Calculated properties

YCoSi [P4/nmm], (100) surface, 9.8 Å film by DFT-LDA -> calculated band gap 0.0 eV
Li1 Nb1 Se3 [R-3, rhombohedral] by M06-SX -> calculated band gap 1.5 eV
Se1 Ti2 [C2/m, monoclinic] by HISS -> calculated band gap 0.0 eV
Al5 Fe1 [Pmma, orthorhombic], (001) surface, 6.9 Å thin film by GGA-PBEsol -> calculated band gap 0.0 eV
Nb1 O4 V1 [Pbcn, orthorhombic], (010) surface, 17.2 Å thin film by WC (remark: doubtful: the cells may differ in a second way, such as a distortion that only some of them made, so their differences needn't come from the stated change) -> calculated band gap 0.0 eV
NiSn [P6/mmm], (10-11) surface, 5.2 Å film by HSE06 hybrid DFT -> calculated band gap 0.0 eV
In1 Na1 Nb1 Rh1 [F-43m, cubic] by DD-PBE0 -> calculated band gap 0.7 eV
In1 S3 Si1 [P-31m, trigonal], 2D form, 2L by MS1 -> calculated band gap 2.3 eV
Sc2NiIn [P4/mmm], (110) surface, 9.0 Å film by GGA-PBEsol -> calculated band gap 0.0 eV
gallium antimonide [R-3m, rhombohedral], (10-11) surface, 11.1 Å thin film by HSE12s -> calculated band gap 0.0 eV [lab value: bulk GaSb (phase not stated): band gap = 0.7 eV (300 K, bulk)]
Sc2SbSe [R-3m], (11-20) surface, 9.9 Å film by EV93 -> calculated band gap 0.0 eV
Ag1 Cu1 Hf2 [P4mm, tetragonal], (110) surface, 7.0 Å thin film by HSE06 hybrid DFT -> calculated band gap 0.0 eV
Ba1 Gd2 O5 Pd1 [P4/mbm, tetragonal], (101) surface, 8.7 Å thin film by HSE03 -> calculated band gap 2.0 eV
θ-Al2O3 [C2/m] by HSE06@PBE -> calculated band gap 6.6 eV [lab value: band gap = 7.4 eV (θ)]
ordered Mg0.5Hg0.5Se [I-42d, tetragonal] by LAK -> calculated band gap 1.5 eV
Al6 Fe1 Ru1 [Pmn2_1, orthorhombic] by HSE06 hybrid DFT -> calculated band gap 0.5 eV